Computed values

Task: estimate the r²SCAN result for tetragonal VIr.
Answer: site magnetic moment (max.) 0.67 μ_B, spontaneous magnetization 0.00 T, modulus of the electron spin polarization P(EF) 0.0 % and energy by which FM order is favored over the best competing order -15 meV per magnetic atom

Task: estimate the r²SCAN result for NiPS [P213] (remark: the magnetic order is undecided).
Answer: site magnetic moment (max.) 0.48 μ_B, spontaneous magnetization 0.16 T, modulus of the electron spin polarization P(EF) 49 % and energy by which FM order is favored over the best competing order 4 meV per magnetic atom

Task: estimate the r2SCAN+rVV10 result for CoTeSeCl2 [Cm].
Answer: site magnetic moment (max.) 1.13 μ_B, spontaneous magnetization 0.05 T and energy by which FM order is favored over the best competing order 67 meV per magnetic atom

Q: What does r²SCAN give for L12 PdPt3?
A: The site magnetic moment (max.) is 0.37 μ_B, the spontaneous magnetization is 0.23 T and the modulus of the electron spin polarization P(EF) is 32 %.

Task: estimate the r²SCAN result for Pa2V3Os [R-3m] (remark: the magnetic order is undecided).
Answer: site magnetic moment (max.) 0.35 μ_B, spontaneous magnetization 0.00 T, modulus of the electron spin polarization P(EF) 0.0 % and energy by which FM order is favored over the best competing order -1 meV per magnetic atom

Task: estimate the r2SCAN+rVV10 result for NbSeS [P-3m1] (remark: the magnetic order is undecided).
Answer: site magnetic moment (max.) 0.45 μ_B, spontaneous magnetization 0.15 T, modulus of the electron spin polarization P(EF) 65 % and energy by which FM order is favored over the best competing order 1 meV per magnetic atom

Q: What does r²SCAN give for MnAg2P2 [P-3m1]?
A: The site magnetic moment (max.) is 3.56 μ_B, the spontaneous magnetization is 0.45 T, the modulus of the electron spin polarization P(EF) is 54 % and the energy by which FM order is favored over the best competing order is 47 meV per magnetic atom.

Task: estimate the r²SCAN result for CsCl-type LaHg [Pm-3m].
Answer: site magnetic moment (max.) 0.19 μ_B, spontaneous magnetization 0.08 T, modulus of the electron spin polarization P(EF) 41 % and energy by which FM order is favored over the best competing order 18 meV per magnetic atom